Simulation summary

Crystal & Functional & Active dopant concentration at the surface [10¹⁹ cm⁻³] \\
\hline
boron-doped silicon (1×10¹⁸ cm⁻³) topped by 35 nm doped with arsenic to 2×10²⁰ cm⁻³, after a drive-in of 3 s at 1000 °C & r2SCAN solubility by mass action in a pair-diffusion simulation & 8.14 \\
30-nm-thick germanium film containing 1×10²⁰ gallium atoms/cm³ on a wafer with 1×10¹⁷ phosphorus atoms/cm³ after heat treatment at 750 °C for 0.3 seconds & r2SCAN solubilities by mass action, with pair-diffusion equations & 10.0 \\
junction formed from 20 nm of Si containing 7.5×10²⁰ P atoms/cm³ over 1×10¹⁸ B atoms/cm³ by a drive-in of 0.0054 s at 1250 °C with the interstitial density multiplied by 0.4 & r2SCAN solubility by mass action in a pair-diffusion simulation & 30.7 \\
45 nm of As-doped Si (5×10²⁰ cm⁻³) on In-doped Si (6×10¹⁷ cm⁻³) annealed at 1250 °C for 0.002 s with 5 times the equilibrium interstitial concentration & r2SCAN solubility by mass action in a pair-diffusion simulation & 24.0 \\
30-nm-thick germanium film containing 3.1×10²⁰ gallium atoms/cm³ on a wafer with 3×10¹⁷ arsenic atoms/cm³ after heat treatment at 750 °C for 0.19 seconds & VASP (LDA) & 29.4 \\
60 nm of Si with 1×10²¹ cm⁻³ P on 1×10¹⁸ cm⁻³ In, after 0.001 s at 1250 °C with 0.6 times the interstitials & r2SCAN solubility by mass action in a pair-diffusion simulation & 32.6 \\
15-nm-thick germanium film containing 3×10²⁰ gallium atoms/cm³ on a wafer with 1×10¹⁷ antimony atoms/cm³ after heat treatment at 700 °C for 200 seconds & VASP (LDA) & 16.1 \\
gallium-doped silicon (5×10¹⁸ cm⁻³) topped by 32 nm doped with phosphorus to 3.2×10²⁰ cm⁻³, after a drive-in of 0.001 s at 1200 °C & r2SCAN solubility by mass action in a pair-diffusion simulation & 25.7 \\